Calculated properties

r²SCAN gives a hexagonal Mn₃Ga(101̄0) slab (P6₃/mmc) (4.4 Å film) (remark: not the ground state; doubtful) an electron work function of 4.75 eV.

HSE12 gives the (010) surface of CsCNSe (Pnma) (9.5 Å film) a calculated minimum direct band gap of 4.984 eV.

r2SCAN+rVV10 gives a neutral Ge interstitial in Si5Ge4Sn (Cm) (30-atom cell, from the pure elements) an energy of formation of 4.02 eV.

HSEsol predicts that Ga substituting for Sn (site 1 of 2) in SnGe3Si (R3m) (1 in 6) has a DOS within ~0.4 eV of EF of 0.078 states/eV per atom.